1. clean (111) surface of copper, Al atom (bonded to 3 O, and to Cu of the surface) of intact adsorbed Al(OMe)3, surface coverage 1.14 nm⁻²: r²SCAN ΔSCF on r²SCAN+rVV10 geometries (remark: not checked against measurements) core-level Al 2p3/2 binding-energy shift (relative to Al bonded to 3 O in gaseous Al(OMe)3, after adding the adsorbate-free surface's work function) -2.47 eV, initial-state part of the Al 2p3/2 shift (relative to Al bonded to 3 O in gaseous Al(OMe)3, after adding the adsorbate-free surface's work function) 0.49 eV, final-state (screening) part of the Al 2p3/2 shift (relative to Al bonded to 3 O in gaseous Al(OMe)3, after adding the adsorbate-free surface's work function) -2.96 eV
2. TiN(111) with a complete NH monolayer at the would-be N positions, Al atom (in C2H6Al; bonded to 2 C, and to 2 N of the surface) of the adsorbed product of the step N-H* + AlMe3 → N-AlMe2* + CH4, surface coverage 1.08 nm⁻²: r²SCAN ΔSCF on r²SCAN+rVV10 geometries (remark: not checked against measurements; an idealized termination; the product may have lower forms) core-level Al 2p3/2 binding-energy shift (relative to Al bonded to 3 C in gaseous AlMe3, after adding the adsorbate-free surface's work function) -3.80 eV, initial-state part of the Al 2p3/2 shift (relative to Al bonded to 3 C in gaseous AlMe3, after adding the adsorbate-free surface's work function) -1.44 eV, final-state (screening) part of the Al 2p3/2 shift (relative to Al bonded to 3 C in gaseous AlMe3, after adding the adsorbate-free surface's work function) -2.36 eV
3. hydroxylated α-Al2O3(0001), with 15.3 bridging OH per nm², Al atom (in AlBr2; bonded to 2 Br, and to 3 O of the surface) of the adsorbed product of the step O-H* + AlBr3 → O-AlBr2* + HBr, coverage 0.73 per nm²: r²SCAN ΔSCF on r²SCAN+rVV10 geometries (remark: its lab check passed, but had no case like this; the product may have lower forms) binding energy offset of the aluminum 2p3/2 photoemission peak from the substrate's own peak 1.12 eV, initial-state term of ΔE_B(Al 2p3/2) relative to the substrate line 1.14 eV, final-state relaxation term in BE(Al 2p3/2) − BE(substrate Al 2p3/2) -0.02 eV